{"compound": "isolated slab with 5 metal-atom layers built from bulk P21/c HfO2 in the (111) orientation", "system": "with 5 H2O taken up on each face per 49 Å² cell", "method": "r2SCAN+rVV10", "remark": "not checked against measurements", "mean bond length in cation layer 1 (counted from the surface, mean of both faces) [Å]": 2.129, "mean bond length in cation layer 2 (counted from the surface, mean of both faces) [Å]": 2.122, "mean bond length in cation layer 3 (counted from the surface, mean of both faces) [Å]": 2.123}
{"compound": "substrate-free ZrO2 film 8 cation layers thick, cut parallel to the (112) plane of the tetragonal P42/nmc crystal", "system": "indexed on a 3.6 × 3.6 × 5.2 Å cell, with 1 HCl taken up on each face per 37 Å² cell", "method": "r2SCAN+rVV10", "remark": "not checked against measurements; it may have no barrier to the lower form; sensitive to the arrangement of H; only metastable", "mean bond length in cation layer 1 (counted from the face with the higher vacuum level) [Å]": 2.131, "mean bond length in cation layer 2 (counted from the face with the higher vacuum level) [Å]": 2.114, "mean bond length in cation layer 3 (counted from the face with the higher vacuum level) [Å]": 2.169, "mean bond length in cation layer 4 (counted from the face with the higher vacuum level) [Å]": 2.150, "mean bond length in cation layer 5 (counted from the face with the higher vacuum level) [Å]": 2.149, "mean bond length in cation layer 6 (counted from the face with the higher vacuum level) [Å]": 2.170}
{"compound": "nonpolar o-phase (Pbcn) Hf0.5Zr0.5O2 (110) film with 4 layers of metal ions and vacuum on both sides", "system": "indexed on a 5.0 × 5.7 × 5.2 Å cell, Hf and Zr in alternate planes, bare", "method": "r2SCAN+rVV10", "remark": "not checked against measurements", "mean bond length in cation layer 1 (counted from the surface, mean of both faces) [Å]": 2.062, "mean bond length in cation layer 2 (counted from the surface, mean of both faces) [Å]": 2.087}